Computed values

Compound	Symmetry	Theory	Mean F-center absorption energy (TDDFT) [eV]	Lowest F-center absorption energy (TDDFT) [eV]	Splitting of the F-center band components at the TD-DFT level [eV]
Ba<sub>2</sub>CaO<sub>2</sub>I<sub>2</sub>	I4/mmm, No. 139	TDDFT on the F centre (PBE0, in an embedded cluster)	2.43	2.39	0.07